DFT results

* wurtzite InN, As atom occupying a N lattice site (As_N), defect charge q = 0, orientation-averaged: HSE06 (partly with r²SCAN force constants) + T-matrix and Boltzmann transport (remark: the same calculation in r2SCAN missed its lab check) kL (300 K, defect conc. 1e17 cm⁻³) 132 W/(m·K), lattice component of the thermal conductivity at 300 K with 1 × 10¹⁸ defects per cm³ 129 W/(m·K), phonon thermal conductivity at 300 K and a defect density of 1 × 10¹⁹ cm⁻³ 110 W/(m·K), phonon thermal conductivity at 300 K and a defect density of 1 × 10²⁰ cm⁻³ 63.1 W/(m·K), κ_lat(300 K) at a defect concentration of 1×10²¹ cm⁻³ 23.7 W/(m·K)
* P-3m1 hexagonal La2O3 (0001) film, free-standing, 6 cation layers, clean 2×2 slab cell, 1 Sc replacing La per 53 Å² cell, dopants one cation layer below the surface, indices w.r.t. the 3.9 × 3.9 × 6.1 Å cell: one-shot HSE06 on r²SCAN+rVV10 orbitals and geometries (remark: not checked against measurements) solution energy (taking up bixbyite Sc2O3 and giving off hexagonal La2O3) 0.890 eV per Sc
* rhombohedral ZnInGaO4 [R3m, #160], Pt atom occupying a Zn lattice site (Pt_Zn), ordered model, q = +2, spin moment 2 μB, without phonon-carrier scattering, n_def = 1×10²⁰ cm⁻³: r²SCAN + T-matrix and Boltzmann transport (remark: this method missed its lab check on dopants that give free carriers; the defect's scattering is probably a little low; leaves out scattering by the defect's spin or reorientation; the real, disordered material conducts heat much less well) mean defect-induced phonon scattering rate at 0.5 THz 0.38 ns⁻¹, mean defect-induced phonon scattering rate at 1 THz 58 ns⁻¹
* (0001) slab in vacuum with 7 cation layers cleaved from bulk wurtzite ZnO (space group P6_3mc), 2×2 cell, with 2 × (OH⁻ added on the positive face and H⁺ added on the negative face), doped with 1 In for Zn and 1 N for O per 36 Å² cell, dopants in the outermost cation layer at the polarization's negative face: LDA on r²SCAN+rVV10 geometries (remark: the same calculation in r2SCAN+rVV10 missed its lab check) ΔE_seg(In) relative to the middle of the film, < 0 if favorable -1.103 eV per In
* cubic ordered AlSb0.125As0.875 [F-43m, #216], Mg at an interstitial site (Mg_i), ordered alloy: DD-RSH-CAM (remark: a lower state may be missing; the guest may have taken a host atom's site; this method missed its lab check) E(+2/0) - E_VBM 1.40 eV, E_CBM - E(+2/0) 0.38 eV
* zincblende InP [F-43m, #216], complex of a P-on-In antisite and a P-on-In antisite (P_In–P_In), charge 0, C1 symmetry, local vibrational mode: the 3rd highest of 15 found about its light atoms: r2SCAN (remark: further local modes may be missing) fraction of the mode's kinetic energy on the defect P whose nearest-P distance is the longer 0.45, fractional contribution to the mode kinetic energy from one P neighbor 2.27 Å from the defect's P 0.33, fractional contribution to the mode kinetic energy from one P neighbor 2.29 Å from the defect's P 0.09, fractional contribution to the mode kinetic energy from one P neighbor 2.28 Å from the defect's P 0.07, angle between the vibrational displacement and a ⟨111⟩ direction for the defect's P with the longer distance to its nearest P 16 degrees
* hexagonal Ti2AlN [P63/mmc, #194], decohesion between adjacent (0001) planes, MAX phase, Ti/Al cleavage between layers spaced 2.24 Å apart: r2SCAN (remark: not checked against measurements; r2SCAN probably overstates the clean faces' magnetism) relaxed work of separation W_sep in the 1×1 surface cell (both surfaces combined) 4.69 J/m2, rigid W_sep (both faces together, unrelaxed) 4.70 J/m2, maximum traction under rigid separation 29.0 GPa, crack opening at the maximum of the traction–separation curve 0.7 angstrom, rigid W_sep per broken bond 0.75 eV
* SiCl4(ads) → SiCl3(ads) + Cl(ads) on NbSi2(10-12) (Si termination, Br precoverage 6.5 nm⁻²), surface cell area 1.53 nm²: harmonic transition-state theory on RPBE//rev-vdW-DF2 (remark: the surface itself rearranges; the layer rearranges into a higher form than its reference, and a lower one may exist; DFT didn't follow the whole path; may be too fast, as any rise to the separated fragments isn't counted) log10 of the probability of reaction per impinging gas molecule at 300 °C, provided the layer does not block it -39.0
* β-Si3N4 (0001) facet functionalized with OH at 6.0/nm² and NH at 6.0/nm², surface O atom (bonded to Si, and to Zr of the adsorbate; accepting an H bond from N; level with the adsorbate-free surface's top heavy atom) beside intact adsorbed ZrCl4, adsorbed at an areal density of 0.67/nm²: r²SCAN on r²SCAN+rVV10 geometries (remark: the surface is metastable, as it has a lower form; a bond of the surface opens) ground-state QTAIM charge of O -1.47 e, final-state Bader charge of O, including the core-hole charge -0.87 e
* a-HfO2 (6.7 F/nm²), Ru atom (bonded to 10 C) of intact adsorbed Ru(EtCp)2, adsorbed at an areal density of 0.84/nm²: PBEsol ΔSCF on r²SCAN+rVV10 geometries (remark: not checked against measurements; one small patch, and a learned potential made the glass; the surface is metastable, as it has a lower form; less sure for a transition metal in a compound) core-level Ru 3d5/2 binding-energy shift (relative to Ru bonded to 10 C in gaseous Ru(EtCp)2) 0.14 eV
* Sn at an Ta site in a-TaB2, mean value over the sites sampled: RPBE on r²SCAN geometries (remark: not checked against measurements; a learned potential made the glass; some hops end in hardly any well; only 2 sites gave a value; sites were chosen for an easy hop of the host's atom) Em (hop into adjacent Ta vacancy) 0.84 eV, vacancy-hop activation energy relative to Ta self-diffusion (migration barrier difference minus binding energy) -2.07 eV
* gas-phase dissociative electron attachment e⁻ + CrO2(NMe2)2 → CrO2(NMe2) + NMe2⁻: B2GP-PLYP-D3(BJ)//ωB97X-D3(BJ) (remark: not checked against measurements; the double hybrid and the other functionals disagree; spin-contaminated) thermochemical onset at 0 K 3.95 eV